DFT results

Q: What does DFT-PBEsol give for ordered ScGa<sub>0.5</sub>Al<sub>0.5</sub>O<sub>3</sub> (R3) (remark: doubtful)?
A: The hole mass (harmonic mean over directions) is 2.459 m_e.

Q: What does DFT-PBEsol give for Li4NH (I41/a) (-1% biaxial strain in the (100) plane) (remark: doubtful)?
A: The hole mass (harmonic mean over directions) is 2.229 m_e.